Computed values

one iridium atom incorporated on the niobium sublattice of NbSi2 at 1.2 Å below the silicon-terminated (10-12) face; rev-vdW-DF2; z(Ir) − z(top atoms of clean surface): -1.44 Å; shift of Ir from its lattice site: 0.26 Å; distance between Ir and the closest Si atom: 2.45 Å; distance between Ir and the closest Nb atom: 3.01 Å; Bader effective charge of Ir: -1.25 e; greatest distance moved by a host atom: 0.12 Å
single Al atom adsorbed at an A-type, square-microfaceted step of Ti(0001); RPBE (remark: the same calculation in r2SCAN+rVV10 missed its lab check on barriers); Ed on the upper terrace (hop mechanism): 0.147 eV; hopping activation energy along the base of the step: 0.366 eV; step-down diffusion barrier via the hopping mechanism, relative to the upper-edge site: 1.084 eV; Ehrlich–Schwoebel barrier for hopping (step-descent saddle energy minus terrace saddle energy): 0.853 eV; step-down diffusion barrier via atomic exchange, relative to the upper-edge site: 0.308 eV; Ehrlich-Schwoebel (ES) barrier, exchange mechanism, as descent saddle minus terrace saddle: 0.078 eV
atomic H adsorbed on Co/Si-terminated CoSi(100) precovered with 1.3 iPr-amd per nm², 1.56 nm² cell, iPr-amd: N,N'-diisopropylacetamidinate; RPBE//rev-vdW-DF2 (remark: the same calculation in rev-vdW-DF2 missed its lab check on clean surfaces); formation energy referenced to gas-phase H2: -0.08 eV
a regular Si-O bond near the interface of amorphous Al2O3 on amorphous SiO2, 0.4 Å into the amorphous Al2O3 from interface 1, total charge 0, reaction: among the atoms of Si-O + a free H atom, a step that breaks Al-O, Al-O and Al-O and forms Al-O and O-H; hybrid DFT (HSE06) (remark: one path at one site in one model; a more direct path may be much lower; not checked against measurements); forward reaction barrier: 1.65 eV; back-reaction barrier, Eb,rev: 0.78 eV
0.25 ML O(hcp)/Ru(0001)-(2×2), C atom (in C4H11NSi; bonded to 3 H and C; 3.3 Å above the adsorbate-free surface's top heavy atom) of reacted SiH3(NEt2) (split into C4H11NSi (on O and Ru) and 2 × H (on Ru)), θ = 0.99 nm⁻²; PBEsol ΔSCF on r2SCAN+rVV10 geometries (remark: its lab check passed, but had no case like this; other products may be lower; the hole is probably overscreened in this small cell); BE(C 1s) relative to the Fermi edge with single-line experimental calibration: 284.95 eV
m-ZrO2, Ge-Ti pair (Ge_{Zr}–Ti_{Zr}), charge +1, spin 1/2, about C1 symmetry, nucleus: O with 1 Ti at 2.02 Å, 2 Zr at 2.23 to 2.35 Å and 1 O at 2.30 Å, with the most spin; hybrid DFT (HSE06) (remark: a lower, rearranged state exists); ¹⁷O Fermi contact term: -61.6 MHz; anisotropic ¹⁷O hyperfine coupling constant b (A∥ = a + 2b): -111 MHz; ¹⁷O CQ: -10.9 MHz; ηQ: 0.22; net unpaired spin inside the atomic Voronoi polyhedron: 0.718 electrons; atomic s spin population ρs (PAW sphere): 0.013 electrons
amorphous indium gallium zinc oxide with an atomic ratio of In:Ga:Zn = 5:1:3, O atom (bonded to 2 In and 2 Zn; 2.65 Å from the defect) at interstitial H (charge -1; as H on metal; nearest metals In at 2.0 Å, In at 2.0 Å, Zn at 2.6 Å, Zn at 3.0 Å and Ga at 3.2 Å); DFT (r2SCAN) (remark: such values missed their lab check; a learned potential made the glass; usually not the lowest form at this charge); ¹⁷O QCC (C_Q): -0.79 MHz; asymmetry parameter η of the electric field gradient tensor: 0.85
Mg single atom on a free-standing 1H-MoTe2 monolayer with a single O-for-Te substitution in the top Te layer; RPBE on r2SCAN+rVV10 geometries (remark: the same calculation in r2SCAN+rVV10 missed its lab check); binding energy at the most stable site, relative to the free atom (positive = bound): 0.69 eV; energy at the penetration transition state, referenced to the free atom: 2.19 eV; relative energy of the deepest site (zero: adatom on pristine sheet): -0.68 eV; saddle-point energy for permeation through the sheet, relative to an adatom on the pristine sheet: 2.20 eV
single Al atom on freestanding 1T-ZrS2 monolayer with two S vacancies at nearest sites on opposite faces; RPBE on r2SCAN+rVV10 geometries (remark: the same calculation in r2SCAN+rVV10 missed its lab check; the empty opening is metastable); relative energy of the deepest site (zero: adatom on pristine sheet): -0.03 eV; saddle-point energy for permeation through the sheet, relative to an adatom on the pristine sheet: 0.89 eV
a P vacancy with added F near the interface of pseudomorphic In0.5Ga0.5As on InP(001), 2.3 Å into the InP from interface 1; hybrid DFT (HSE06) (remark: one site in one model; one charge is only metastable; this method missed its lab check); Fermi level position above the In0.5Ga0.5As VBM where the stable charge state changes between +2 and +1: 0.57 eV
zinc-blende CdTe (F-43m), Tc on Cd's site, net spin 4 μB at charge +1 and 5 μB at charge 0; hybrid DFT (HSE06) (remark: the spin is unsure; such values missed their lab check); effective vibrational energy ħΩ of the charge +1 state along the +1/0 configuration coordinate: 7 meV; Franck–Condon relaxation energy in charge state 0 after a vertical transition from charge state +1: 0.33 eV; Huang–Rhys factor on the q = 0 potential energy surface, starting from the q = +1 structure: 40; effective vibrational energy ħΩ of the charge 0 state along the +1/0 configuration coordinate: 8 meV; emission linewidth at 0 K for electron capture by the +1 charge state: 0.13 eV
reaction N(CH3)3* → CH3N(CH2)CH3* + H* on Al-terminated D023-ZrAl3(110); r2SCAN+rVV10//rev-vdW-DF2 (remark: the same calculation in rev-vdW-DF2 missed its lab check); activation energy from the adsorbed reactant: 1.53 eV; transition-state energy relative to the gas-phase reactant: 0.28 eV
zinc-blende InP (F-43m), Be on In's site next to P on In's site, charge -1; DFT (r2SCAN); Q_P (Bader, single atom at r = 3.9 Å from the defect centre): -1.04 e; Q_P (Bader, single atom at r = 4.7 Å from the defect centre): -0.74 e; average net Bader charge of 2 indium atoms at a distance of 5.3 Å from the defect centre: 0.81 e; average net Bader charge of 2 indium atoms at a distance of 5.7 Å from the defect centre: 0.81 e; Q_In (Bader, single atom at r = 5.9 Å from the defect centre): 0.81 e; Q_In (Bader, single atom at r = 6.6 Å from the defect centre): 0.79 e
tetragonal (P42/nmc) HfO2 with Lu on 6.25% of the cation sites and compensating vacancies on 1.56% of the O sites, clamped to the polar phase's (111) plane at -2% biaxial strain, in its own lowest orientation, one quasi-random Hf30Lu2O63 cell; r2SCAN+rVV10 (remark: the tetragonal cell is distorted, and is tetragonal only on average); average dynamical charge of Lu, Born (transverse): 3.92 e; average dynamical charge of Hf, Born (transverse): 5.17 e; average dynamical charge of O, Born (transverse): -2.58 e
Ni at the Σ = 9 (221)[1-10] symmetric tilt grain boundary in fcc Rh, substitutional at Rh site, 2.31 solute atoms/nm²; DFT-LDA (remark: the functionals differ on the solute's moment); magnetic moment of the Ni solute: 0.00 μ_B
initially clean Pd(100) after adsorption of 0.8 Cl atoms per nm², reaction Cl(g) → Cl(surface), 1.21 nm² surface cell; RPBE//r2SCAN+rVV10 (remark: r2SCAN+rVV10 missed its lab check; its electronic state is in doubt; r2SCAN+rVV10's magnetism here may be an artefact); avg. reaction energy, zero to current coverage: -2.84 eV
Hf0.5Zr0.5O2 in the tetragonal P42/nmc structure with Be replacing 3.12% of the cations, charge-balanced by vacancies on 1.56% of the O sites, on a (111) polar-phase template at +2% epitaxial strain, in its own energetically favored orientation, one Zr16Hf15BeO63 quasirandom configuration; r2SCAN+rVV10 (remark: this method missed its lab check; the tetragonal cell is distorted, and is tetragonal only on average); energy difference from the polar Pca2_1 film, E − E_film(Pca2_1): -4.5 meV per formula unit
Q³ α-cristobalite SiO2(101) surface (4.9 SiOH nm⁻²), band of the antisymmetric N-C stretch of CH3 bonded to N (mixed with the rock of CH3 bonded to N; 2 modes per cell) at the reacting site after the step O-SiMe3* + Sn(NMe2)4 → O-Sn(NMe2)3* + SiMe3(NMe2) (earlier: SiMe3(NMe2) binds at O-H and loses NMe2 as HNMe2), cell area 1.6 nm²; DFT (PBEsol) (remark: such values missed their lab check in r2SCAN+rVV10; the product may have lower forms); ω_harm (intensity-weighted mean): 1200 1/cm
HfB2 (P6/mmm), F_{i} diffusion; DFT (r2SCAN) (remark: not checked against measurements); diffusion barrier in the (001) plane without zero-point correction: 1.43 eV; Em in the (001) plane (incl. ZPE): 1.40 eV
reaction Al(C2H5)3* + CuCl* → Al(C2H5)3Cl* + Cu* on Al/Cu-terminated η2-CuAl(001) (axes b < c < a); optB88-vdW//rev-vdW-DF2 (remark: this method puts whole depositions too far uphill); reaction energy E_rxn, non-interacting separate adsorbates: 0.26 eV
Al3Ni2 (P-3m1), free-standing (11-20) nanofilm (thickness 1.2 nm), 6-layer slab at 300 K, current in the [0001] direction; DFT (r2SCAN) (remark: not checked against measurements); G_ball/W (ΔEF = -0.2 eV): 10.2 G₀/nm; G_ball/W (ΔEF = -0.1 eV): 9.45 G₀/nm; G_ball/W (ΔEF = +0.1 eV): 7.94 G₀/nm; G_ball/W (ΔEF = +0.2 eV): 8.10 G₀/nm
V_Si near the pseudomorphic Ge/Si(001) interface, 2.1 Å into Si from interface 1, 4-fold Si-coordinated site; hybrid DFT (HSE06) (remark: one site in one model; one charge is only metastable; the defect moves or rebonds away from this site; a nearby site is lower; this method missed its lab check); E(-1/-2) − EV, with EV of Ge: 0.20 eV; EC − Et (-1/-2, Ge): 0.24 eV; E(-1/-2) − EV, with EV of Si: 1.17 eV; EC − Et (-1/-2, Si): -0.04 eV
W substituting for Ru at the coincidence interface of RuAl(110) with Si-terminated 3C-SiC(111), most stable site, one solute atom per 1.64 nm², matched at 13:20 surface cells, rotated by 16.1°, SiC strained by 0.8% and -1.3%; DFT (r2SCAN) (remark: an idealized interface, with no sites tried inside the SiC; the host has moments that may be an artifact); shortest W–C interatomic distance involving the solute: 2.40 Å; shortest W–Si interatomic distance involving the solute: 2.60 Å; shortest W–Al interatomic distance involving the solute: 2.64 Å; shortest W–Ru interatomic distance involving the solute: 2.66 Å; Bader charge of solute W: -0.47 e; m_Hirshfeld of the W solute: 0.01 μ_B
clean monoclinic HfO2(-111) surface, band of the antisymmetric Hf-O stretch of O bonded to four Hf (mixed with the antisymmetric Hf-O stretch of O bonded to three Hf; one mode per cell) at the reacting site after the step HfCl4 → HfCl3* + Cl*, cell area 1.3 nm²; r2SCAN+rVV10 (remark: the product may have lower forms); average length of the bonds undergoing the stretching vibration: 2.230 Å; Cartesian spring constant between the bonded atoms along the internuclear axis: 3.0 eV/Å²
bare (10-10) facet of hexagonal wurtzite ZnO, surface Zn atom (bonded to 4 O, and to Ti of the adsorbate; 1.4 Å below the adsorbate-free surface's top heavy atom) beside the adsorbed product of the step Ti(OiPr)4 → Ti(OiPr)3* + OiPr*, θ = 0.75 nm⁻²; PBEsol ΔSCF on r2SCAN+rVV10 geometries (remark: its lab check passed, but had no case like this; the product may have lower forms); ΔBE(Zn 2p3/2) vs. the substrate peak: 0.64 eV
parallel bilayer of CaI2 midway between AbC AbC and AbC BcA stacking, anion positions in capital letters, lowest atomic plane first; rev-vdW-DF2 (remark: not checked against measurements; sensitive to the choice of valence shells); bilayer energy minus that of the AbC AbC stacking sequence: 19.39 meV per unit cell; spacing of the atomic planes bounding the van der Waals gap: 3.576 Å
Al(C2H5)3 adsorbed on the Al-terminated Al3Ta(110) surface precovered with 17.2 Al atoms/nm², surface cell area 1.4 nm²; r2SCAN+rVV10//rev-vdW-DF2 (remark: the same calculation in rev-vdW-DF2 missed its lab check on clean surfaces); adsorption energy ΔE_ads (exothermic negative): -0.94 eV
zinc-blende AlP (F-43m), Sr on Al's site; DD-RSH-CAM (remark: this method missed its lab check); (0/1−) CTL above the VBM: 1.12 eV; (0/1−) CTL below the CBM: 1.37 eV
α-Al2O3 (R-3c), interstitial Co, charge +2, spin 3/2, about Ci symmetry, nucleus: Al with 6 O at 1.83 to 2.03 Å, 3.69 Å from the atom with the most spin, mean of 2 alike; r2SCAN on HSE06 geometries (remark: the isotropic part lacks core polarization); ²⁷Al isotropic hyperfine coupling constant: 1.90 MHz; ²⁷Al dipolar hyperfine coupling b (A∥ = a_iso + 2b): 0.54 MHz
TaSi2 (P6222), vanadium diffusion by exchange with a vacancy, substituting for Ta, as a complex with a vacant Ta site; optB86b-vdW on r2SCAN geometries (remark: not checked against measurements; an upper bound; activation energies built on it missed their lab check); Em (3D): 5.41 eV; highest transition-state energy among the impurity hops, referenced to the ground-state impurity–vacancy complex: 5.09 eV
clean W(110), band of the antisymmetric deformation of CH3 bonded to Si and W (mixed with the umbrella of CH3 bonded to N; the higher in wavenumber of 2 such; 2 modes per cell) at the reacting site after the step SiMe3(NMe2) → SiMe3* + NMe2*, cell area 1.1 nm²; r2SCAN+rVV10 (remark: the product may have lower forms); portion of the band attributable to the stated motion: 63 %
W(001)/o-Hf0.5Zr0.5O2/W(001) heterostructure with excess O at an areal density of 6.0 nm⁻², O atom (bonded to 2 Zr at 2.06 to 2.49 Å and 2 Hf at 2.16 to 2.23 Å; 2.3 Å from the defect's centre; 4.3 Å into the orthorhombic Hf0.5Zr0.5O2 from the electrode's outer plane that the polarization points towards) at an O vacancy (2.1 Å into the orthorhombic Hf0.5Zr0.5O2 from the electrode's outer plane that the polarization points towards) in a stack; r2SCAN ΔSCF (remark: atoms' shifts narrowly missed their lab check; one small model of the interface; the stack has a lower, rebuilt form; the shift's zero is unsure by a few tenths of an eV); O 1s core-level binding-energy shift relative to the mean line 3 to 5.5 Å from the metal in the defect-free orthorhombic Hf0.5Zr0.5O2: 0.56 eV